| crystal | space group | case | functional | remark | result |
|---|---|---|---|---|---|
| GaP | - | substitutional iridium impurity at the gallium site (Ir_Ga), total magnetic moment 0 μB for q = +2 and 1 μB for q = +1 | DD-r2SCAN | such values missed their lab check | energy released on relaxing charge state +2 from the equilibrium geometry of charge state +1 to its own 0.17 eV; Huang–Rhys factor on the q = +2 potential energy surface, starting from the q = +1 structure 8.9; effective mode energy in charge state +2, one-dimensional +2/+1 configuration coordinate 18 meV; energy released on relaxing charge state +1 from the equilibrium geometry of charge state +2 to its own 0.19 eV; Huang–Rhys factor on the q = +1 potential energy surface, starting from the q = +2 structure 9.2; effective mode energy in charge state +1, one-dimensional +2/+1 configuration coordinate 19 meV |
| cuprite Cu₂O | - | interstitial hydrogen (Hᵢ), net magnetization 0 μB (q = +1), 1 μB (q = 0), metastable geometry for q = +1 | DD-r2SCAN | such values missed their lab check | energy released on relaxing charge state +1 from the equilibrium geometry of charge state 0 to its own 0.11 eV; Huang–Rhys factor on the q = +1 potential energy surface, starting from the q = 0 structure 5.2; effective mode energy in charge state +1, one-dimensional +1/0 configuration coordinate 17 meV; energy released on relaxing charge state 0 from the equilibrium geometry of charge state +1 to its own 0.12 eV; Huang–Rhys factor on the q = 0 potential energy surface, starting from the q = +1 structure 5.5; effective mode energy in charge state 0, one-dimensional +1/0 configuration coordinate 17 meV |
| wurtzite AlN | P63mc | Al on N's site, net spin 1 μB at charge +3 and 0 μB at charge +2, in a metastable form at charge +2 | HISS | one charge is never the lowest (negative U); such values missed their lab check | energy released on relaxing charge state +3 from the equilibrium geometry of charge state +2 to its own 0.90 eV; Huang–Rhys factor on the q = +3 potential energy surface, starting from the q = +2 structure 18; effective mode energy in charge state +3, one-dimensional +3/+2 configuration coordinate 44 meV; energy released on relaxing charge state +2 from the equilibrium geometry of charge state +3 to its own 0.91 eV; Huang–Rhys factor on the q = +2 potential energy surface, starting from the q = +3 structure 18; effective mode energy in charge state +2, one-dimensional +3/+2 configuration coordinate 45 meV |
| β-Si3N4 | P63/m | Ge on Si's site next to interstitial H, net spin 1 μB at charge -2 and 0 μB at charge -3, in a metastable form at charge -2 | HSE06 hybrid DFT | it has rearranged away from the named sites; one charge is never the lowest (negative U); the pair isn't bound at some charges; such values missed their lab check | energy released on relaxing charge state -2 from the equilibrium geometry of charge state -3 to its own 1.43 eV; Huang–Rhys factor on the q = -2 potential energy surface, starting from the q = -3 structure 39; effective mode energy in charge state -2, one-dimensional -2/-3 configuration coordinate 32 meV; energy released on relaxing charge state -3 from the equilibrium geometry of charge state -2 to its own 1.54 eV; Huang–Rhys factor on the q = -3 potential energy surface, starting from the q = -2 structure 45; effective mode energy in charge state -3, one-dimensional -2/-3 configuration coordinate 31 meV |
| monoclinic ZrO₂ | - | substitutional zinc impurity at the zirconium site (Zn_Zr), total magnetic moment 0 μB for q = 0 and 1 μB for q = -1 | HISS | one charge is never the lowest (negative U); from an extrapolated curve; such values missed their lab check | energy released on relaxing charge state 0 from the equilibrium geometry of charge state -1 to its own 4.08 eV; energy released on relaxing charge state -1 from the equilibrium geometry of charge state 0 to its own 4.64 eV |
| diamond cubic Si | Fd-3m | C on Si's site next to interstitial F, net spin 1 μB at charge 0 and 0 μB at charge -1, in a metastable form at charge -1 | HISS | one charge is never the lowest (negative U); one charge would lose its carrier to a band; such values missed their lab check | energy released on relaxing charge state 0 from the equilibrium geometry of charge state -1 to its own 0.28 eV; Huang–Rhys factor on the q = 0 potential energy surface, starting from the q = -1 structure 12; effective mode energy in charge state 0, one-dimensional 0/-1 configuration coordinate 24 meV; effective mode energy in charge state -1, one-dimensional 0/-1 configuration coordinate 27 meV; emission bandwidth at 0 K for hole capture by a center of charge -1 0.20 eV |
| bixbyite In2O3 | Ia-3 | N on O's site next to a vacancy of In, on the In site with 6 O neighbours at a mean 2.19 Å, net spin 0 μB at charge +2 and 1 μB at charge +1 | HISS | it has rearranged away from the named sites; one charge is never the lowest (negative U); such values missed their lab check | energy released on relaxing charge state +2 from the equilibrium geometry of charge state +1 to its own 1.68 eV; Huang–Rhys factor on the q = +2 potential energy surface, starting from the q = +1 structure 44; effective mode energy in charge state +2, one-dimensional +2/+1 configuration coordinate 35 meV; effective mode energy in charge state +1, one-dimensional +2/+1 configuration coordinate 39 meV |
| wurtzite GaN | P63mc | P on N's site next to a vacancy of N, net spin 0 μB at charge +1 and 1 μB at charge 0, in a metastable form at charge +1 | DD-r2SCAN | such values missed their lab check | energy released on relaxing charge state +1 from the equilibrium geometry of charge state 0 to its own 0.80 eV; Huang–Rhys factor on the q = +1 potential energy surface, starting from the q = 0 structure 29; effective mode energy in charge state +1, one-dimensional +1/0 configuration coordinate 24 meV; energy released on relaxing charge state 0 from the equilibrium geometry of charge state +1 to its own 0.77 eV; Huang–Rhys factor on the q = 0 potential energy surface, starting from the q = +1 structure 27; effective mode energy in charge state 0, one-dimensional +1/0 configuration coordinate 25 meV |